Computed values

formula & symmetry & system & method & remark & result \\
\hline
an O vacancy with added 2 H near the interface of monoclinic HfO2(001) on amorphous SiO2 & - & 2.0 Å into the amorphous SiO2 from interface 1 & DFT-HSE06 & one site in one model; a metastable level; the passivant doesn't stay bonded at the defect; this method missed its lab check & defect level (+4/+3) measured from the valence band edge of monoclinic HfO$_{2}$ 3.92 eV; defect level (+3/+2) measured from the valence band edge of monoclinic HfO$_{2}$ 0.95 eV \\
CuCl(110) & - & reaction Cu(OCH3)* → Cu vacancy + Cu(OCH3)(g) at a top Cu atom (originally bonded to 3 Cl), 1.60 nm² cell & r²SCAN+rVV10 & not checked against measurements; the whole slab distorted, so it may not be the real surface & desorption energy (E$_{des}$) of the etch product 3.41 eV \\
SiH$_{3}$SiHSiH$_{3}$ adsorbate on the NiSi(111) slab with mixed Ni–Si termination and a pre-existing Cl adlayer of 6.9 atoms/nm² & - & simulation cell of 1.16 nm² in the surface plane & optB88-vdW//rev-vdW-DF2 & the same calculation in rev-vdW-DF2 missed its lab check on clean surfaces & E$_{f}$ (vs. SiH$_{4}$(g), H$_{2}$(g)) -0.43 eV; change in adsorption energy relative to the clean surface (positive = weaker binding) 0.77 eV \\
CH$_{3}$O adsorbed on Ru(0001) with a precoverage of 2.9 PF$_{3}$ nm⁻² & - & simulation cell of 1.02 nm² in the surface plane & rev-vdW-DF2 & - & d(O_ads–Ru_surf), shortest 2.16 Å; carbon–hydrogen bond length in the adsorbate 1.10 Å; carbon–oxygen bond length in the adsorbate 1.44 Å \\
C_Si at the coincidence interface of tetragonal MoSi$_{2}$(110) with elemental Ru(0001) & - & interfacial solute density of one atom per 1.24 nm², 7:19 surface cells in coincidence at 4.2°, ruthenium layer strained by 1.6% and 1.3% & DFT-r2SCAN & not checked against measurements; an idealized interface, with no sites tried inside the Ru; the conductor would break within itself first & E$_{seg}$,FS referenced to a substitutional solute in bulk MoSi$_{2}$, solute on the Ru fracture surface, negative if attractive -2.85 eV \\
non-crystalline In–Ga–Zn oxide with [In]:[Ga]:[Zn] = 5:1:6 & - & O atom (bonded to 2 In and 1 Zn; to 3 In and 1 Zn without the defect; 2.80 Å from the defect) at an O vacancy with one H 2.4 Å away (charge -1; as H on metal; the missing O was bonded to 1 In and 2 Zn; the metals nearest to the vacant site are Zn at 1.5 Å, Zn at 1.6 Å, In at 2.4 Å, Zn at 2.8 Å and Zn at 2.9 Å) & HSE06 on r²SCAN geometries & such values missed their lab check; a learned potential made the glass; it may ionize in a larger cell; metals trap two of the electrons, and in HSE06 such forms are almost never as stable as charge +1; the sign means little, as η is near 1 & ¹⁷O NMR quadrupolar coupling parameter C_Q 2.35 MHz \\
monoclinic HfO2 & P21/c & Al on Hf's site next to S on O's site, charge -1, on the O site with 4 Hf at 2.14 to 2.25 Å, atom: Al with 4 O at 1.80 to 1.99 Å and 1 S at 2.24 Å, part of the defect & DFT-r2SCAN & - & ground-state q$_{Bader}$(Al) 2.48 e \\
interstitial O$_{2}$ molecule in amorphous In-Ga-Zn oxide (In:Ga:Zn = 2:1:1) & - & adjacent to a void, where the 0 charge state is a spin-triplet O$_{2}$ molecule with one O coordinated to In at 2.56 Å and the other to no cation & HSE06 (relaxed in HSE06) & a learned potential made the glass; not checked against measurements, and a related check on crystals missed; one site in one model & defect correlation energy U_eff 0.23 eV \\
polar orthorhombic (Pca21) ZrO2 & - & (011) film at +3% biaxial strain, uniform polarization reversal through the tetragonal structure & r²SCAN+rVV10 & the tetragonal structure is distorted & volume per cation site (TS) 35.24 Å³; calculated band gap E$_{g}$ (at the transition state) 4.61 eV \\
γ-InSe (R3m) doped with Cl on 6.25% of the Se sites (1.1×10²¹ cm⁻³) & - & bulk layered crystal, ordered array of neutral dopants, site bonded to 3 In in the upper half of its layer (along z), undoped r2SCAN+rVV10 lattice, no SOC & r²SCAN on r²SCAN+rVV10 geometries & not checked against measurements & rigid-band E$_{F}$ − E$_{CBM}$ of the pure host at equal electron concentration 0.857 eV; density of states at E$_{F}$ with the host bands unperturbed and E$_{F}$ shifted to give the same electron concentration 7.6e+21 per eV per cm³ \\
third intermediate in the aqueous cleavage of the Si-O bond of Si(OH)F2-OH by water (helped by H3PO4) & - & 3 further explicit waters, etchant at 1 mol/L, associative path; at this point: adduct & B3LYP-D4/C-PCM & - & silicon–oxygen separation along the bond to the leaving group 1.838 Å \\
reaction of [Bi(NH$_{3}$)$_{2}$(H$_{2}$O)$_{6}$]³⁺ with NH$_{3}$ in water to yield [Bi(NH$_{3}$)$_{3}$(H$_{2}$O)$_{5}$]³⁺ and H$_{2}$O & - & - & r²SCAN-D4/SMD//B3LYP-D4 with no outer waters & the same calculation in ωB97M-V/SMD missed its lab check; the method's mean absolute error on like measurements is 10.1 log units & binding constant expressed as log10 K at 25 °C 4.0 \\
the gas-phase dissociative electron attachment e⁻ + AcOtBu → CH3C(O)OC(CH3)2 + CH3⁻ & - & parent molecule: tert-butyl acetate & CCSD(T)//ωB97X-D3(BJ) & not checked against measurements & thermodynamic threshold energy at 0 K 3.72 eV \\
amorphous Ga2O3 & - & O atom (bonded to 3 Ga; 3.99 Å from the defect) at interstitial H (charge +1; as a hydroxyl; nearest metals Ga at 2.4 Å, Ga at 2.5 Å, Ga at 2.7 Å, Ga at 3.0 Å and Ga at 3.5 Å) & DFT-r2SCAN & such values missed their lab check; a learned potential made the glass; includes a lasting rearrangement of the glass & ¹⁷O NMR quadrupolar coupling parameter C_Q 5.52 MHz; asymmetry η$_{Q}$ of the quadrupole coupling tensor 0.21 \\
a-In$_{2}$O$_{3}$ & - & O atom (bonded to 4 In; 3.42 Å from the defect) at interstitial H (charge -1; as a hydroxyl; nearest metals In at 2.3 Å, In at 2.6 Å, In at 2.7 Å, In at 2.9 Å and In at 3.0 Å) & LAK on r²SCAN geometries & such values missed their lab check; a learned potential made the glass; metals trap two of the electrons, and in HSE06 such forms are almost never as stable as charge +1; includes a lasting rearrangement of the glass & ¹⁷O NMR quadrupolar coupling parameter C_Q -2.12 MHz \\
bulk FeCl2 & C2/m & etch reaction FeCl2(s) + NH3(g) → FeCl2(NH3)(g) & RPBE//r²SCAN+rVV10 & only r2SCAN+rVV10 has a lab check's verdict & energy change of the overall reaction per etched atom -0.24 eV \\
Hf & P63/mmc & Mn migration by the interstitial mechanism & PBEsol on r²SCAN geometries & the same calculation in r2SCAN missed its lab check & E$_{saddle}$,max − E$_{sub}$ 1.09 eV \\
amorphous In-Ga-O with In:Ga = 1:1 & - & O atom (bonded to 1 In and 2 Ga; 3.22 Å from the defect) at interstitial H (charge -1; as H on metal; nearest metals In at 1.8 Å, Ga at 2.9 Å, Ga at 3.0 Å, Ga at 3.2 Å and Ga at 3.3 Å) & HSE06 on r²SCAN geometries & such values missed their lab check; a learned potential made the glass; usually not the lowest form at this charge & ¹⁷O NMR quadrupolar coupling parameter C_Q -6.12 MHz \\
aqueous conversion of [Ba(H2O)9]²⁺ (tricapped trigonal prismatic, singlet) to [Ba(H2O)8]²⁺ (square antiprismatic, singlet) & - & any H2O consumed or released counted as liquid water & r²SCAN-D4/SMD//B3LYP-D4 with no outer waters & not checked against measurements & Gibbs energy change under standard-state conditions at 25 °C 1.4 kJ/mol \\
CH$_{3}$C(CH$_{3}$)CH$_{3}$* on Si-terminated tetragonal WSi$_{2}$(112) with N* preadsorbed at 7.2 nm⁻² & - & simulation cell of 1.24 nm² in the surface plane & rev-vdW-DF2 & this method missed its lab check on clean surfaces; the surface itself rearranges & E$_{f}$ (vs. CH$_{4}$(g), H$_{2}$(g)) 1.20 eV; change in adsorption energy relative to the clean surface (positive = weaker binding) -0.01 eV \\
MgO (magnesia) & - & pair made of a sodium-for-magnesium substitution and a sodium-for-magnesium substitution (Na$_\text{Mg}$–Na$_\text{Mg}$), charge 0, spin 1, about D2h symmetry, nucleus: Mg with 6 O at 2.07 to 2.19 Å, 2.19 Å from the atom with the most spin, mean of 4 alike & DD-PBE0 on HSE06 geometries & HSE06, which gave the structure, may spread the hole too far; the isotropic part lacks core polarization & isotropic part of the ²⁵Mg hyperfine tensor 0.90 MHz; anisotropic ²⁵Mg hyperfine coupling constant b (A∥ = a + 2b) -0.11 MHz \\
GaAs (gallium(III) arsenide) & - & chromium-for-gallium substitution (Cr$_\text{Ga}$), charge 0, spin 3/2, about C3v symmetry, nucleus: Ga with 4 As at 2.45 to 2.47 Å, 3.99 Å from the atom with the most spin, mean of 6 alike & PBEsol on HSE06 geometries & the isotropic part lacks core polarization & gallium-69 contact hyperfine constant 28.5 MHz; axial hyperfine coupling constant b of ⁶⁹Ga (with A∥ = a + 2b) -0.05 MHz \\
zinc-blende SiGe & F-43m & Ag on Si's site, an ordered alloy, charge 0, spin 1/2, about Cs symmetry, nucleus: Ge with 3 Si at 2.38 to 2.40 Å and 1 Ag at 2.54 Å, with the most spin, mean of 2 alike & PBEsol on HSE06 geometries & not the lowest state that a search found; not HSE06's ground state; may be spin-contaminated; sensitive to the k-mesh & N↑ − N↓ in the atom's Voronoi cell 0.151 electrons \\
amorphous Ga-Zn oxide (Ga:Zn = 5:1) & - & O atom (bonded to 3 Ga and 1 Zn; 2.51 Å from the defect) at interstitial H (charge -1; as H on metal; nearest metals Ga at 1.6 Å, Zn at 2.2 Å, Zn at 2.8 Å, Ga at 2.9 Å and Ga at 3.0 Å) & LAK on r²SCAN geometries & such values missed their lab check; a learned potential made the glass; usually not the lowest form at this charge & ¹⁷O NMR quadrupolar coupling parameter C_Q 1.94 MHz \\
Zn vacancy with added 2 H near the interface of amorphous Al2O3 on ZnO(11-20) & - & at a depth of 2.3 Å in the ZnO from interface 1 & HISS & one site in one model; not checked against measurements & binding energy of 2 H relative to free atoms (positive = bound), in charge state +1 before and after 9.40 eV; binding energy of 2 H relative to free atoms (positive = bound), in charge state 0 before and after 10.85 eV; E$_{b}$ relative to 2 isolated H atoms (E$_{b}$ > 0 if bound), E$_{F}$ at midgap of ZnO 10.46 eV; binding energy relative to 2 free H atoms (positive if bound), Fermi level at the CBM of ZnO 7.03 eV \\
Ni$_{2}$Si (dinickel silicide) & Pnma, No. 62 & Nb impurity, element-rich limits at μ$_{i}$ = μ$_{i}$(pure element) or where a vacancy formation energy reaches zero, other compounds neglected & RPBE on r²SCAN geometries & not checked against measurements; the whole cell distorts, so it may depend on the cell's size; this route is in doubt & activation energy for interstitial diffusion at equilibrium under Ni-rich conditions, referenced to the most stable site 4.57 eV; activation energy for interstitial diffusion at equilibrium under Si-rich conditions, referenced to the most stable site 4.75 eV \\
ordered In$_{0.75}$Al$_{0.25}$As & P$\bar{4}$3m, No. 215 & erbium-for-aluminum substitution (Er$_\text{Al}$), atomically ordered alloy & DD-RSH-CAM & - & shortest Er–As separation, defect charge 0 2.75 Å; erbium displacement from the lattice site in the 0 charge state 0.02 Å \\
GeS$_{2}$ (amorphous) & - & reaction Ge-S + HCl → Ge-Cl + H-S of one molecule with one Ge-S bond, scission of a representative 2.27 Å bond, with 4 S around the attacked germanium and 2 Ge subtending 82° at the leaving sulfur & r²SCAN+rVV10 & a learned potential made the glass & zero-point vibrational energy correction for the pre-reactive complex with respect to the separated molecule and glass 0.04 eV; ZPE(products) − ZPE(free reactant molecule) − ZPE(empty glass) 0.07 eV \\
hydroxyl-covered hexagonal La$_{2}$O$_{3}$(0001) bearing 10.0 OH groups per square nanometer & - & C atom (in C4H10Al; bonded to 2 H, C and Al; one of 2 alike) of the adsorbed product of the step O-H* + AlEt3 → O-AlEt2* + C2H6, coverage = 0.83/nm2 & r²SCAN ΔSCF on r²SCAN+rVV10 geometries & not checked against measurements; one of several forms of this termination; the surface is metastable, as it has a lower form; the product may have lower forms & ΔE$_{IS}$(C 1s) relative to C bonded to 2 H, C and Al in gaseous AlEt3 -1.03 eV \\
amorphous In-Zn-O with In:Zn = 5:1 & - & O atom (bonded to 4 In; 3.56 Å from the defect) at interstitial H (charge +1; as a hydroxyl; nearest metals Zn at 2.5 Å, In at 2.6 Å, In at 2.7 Å, In at 2.9 Å and In at 3.1 Å) & DFT-r2SCAN & such values missed their lab check; a learned potential made the glass & ¹⁷O NMR quadrupolar coupling parameter C_Q 1.95 MHz; asymmetry η$_{Q}$ of the quadrupole coupling tensor 0.86 \\
wurtzite AlN with 16.7% Mg and 16.7% Si on the cation sublattice & - & (0001) film under -3% biaxial strain, one quasirandom Al$_{32}$Mg$_{8}$Si$_{8}$N$_{48}$ supercell, lowest of the unconstrained polarization-reversal paths found, 48 f.u. reversed & HSE06 on r²SCAN+rVV10 geometries & not checked against measurements & energy barrier to polarisation reversal, ΔE$_{b}$ 87.3 meV per formula unit \\
the gas-phase ligand exchange SnH3(CH3) + AlH3 → SnH4 + AlH2(CH3) & - & - & ωB97X-D3(BJ) & - & change in entropy from reactants to products at 298 K and 1 bar 8.0 J/(mol K); ΣZPE(products) − ΣZPE(reactants) -1.4 kJ/mol \\